First-principles data

gaseous Mo(dmae)2, name: bis(2-dimethylaminoethoxo)molybdenum; ωB97M-V//ωB97X-D3(BJ) (remark: the singlet is spin-contaminated, so the true gap may differ much; a ground state's spin is unsure); spin-splitting energy E_singlet − E_quintet (no ZPE): 0.45 eV